## orthorhombic FeSiB (Cmcm)
DFT-r2SCAN results
compression modulus: 165 GPa

## cubic Sc3GaO (Pm-3m)
DFT-r2SCAN results
heat of formation: -1.6 eV per atom

## Sr2OTe (P4/nmm)
EOM-CCSD results
average optical absorption energy of the F center from EOM-CCSD: 2.46 eV
EOM-CCSD energy of the lowest component of the F-centre absorption band: 2.29 eV
F-center band splitting (EOM-CCSD): 0.52 eV

## monoclinic Ca2TaMoO6 (P2_1/m)
r²SCAN+U+rVV10 results
atomic volume: 12 Å³ per atom

## Pd2SeS (P-4m2)
DFT-r2SCAN results
net magnetic moment μ: 0.0 μB/atom

## HfZr4N5 (I4/m), interstitial Be
DFT-r2SCAN results
remark: with one N atom pushed out of its site, with the framework broken
single-atom beryllium binding energy in the host: -4.84 eV

## thoreaulite (SnTa2O6)
DFT-r2SCAN results
net magnetic moment μ: 0.0 μB/atom

## monoclinic Sr4Zr4O11 (Pm), point defect C_i
DFT-r2SCAN results
single-atom carbon binding energy in the host: 0.51 eV
partial atomic volume of a single added C atom: 8.2 Å^3
ΔM_tot of the cell on adding one C atom: 2 μB

## orthorhombic Ta2Be3 (Cmcm)
DFT-r2SCAN results
heat of formation: -0.2 eV per atom

## cubic BaLa2O4 (Fd-3m)
DFT-HSE06 results
atomic volume: 20 Å³ per atom

## hexagonal Zr2CBi (P6_3/mmc)
DFT-r2SCAN results
net magnetic moment μ: 0.0 μB/atom

## (110) triclinic Hg8Cd3FeTe12 surface (P1)
r²SCAN+rVV10 results
γ_surf: 0.3 J/m²